{"formula": "IrRhVMg", "sg": "No. 99", "xc": "r²SCAN", "average Mg Bader charge [e]": 1.59, "average V Bader charge [e]": 1.29, "average Rh Bader charge [e]": -1.34, "average Ir Bader charge [e]": -1.54}
{"formula": "In2ZnY6", "sg": "No. 189", "xc": "r²SCAN", "density of electronic states at ε_F [per eV per atom]": 0.58}